Calculated properties

ScTl$_{2}$NaF$_{6}$ (Fm-3m) by r2SCAN meta-GGA -> volume 16 Å³/atom
Sr2PrY2As4Br (R-3m) by r²SCAN+rVV10 -> volume 28 Å³/atom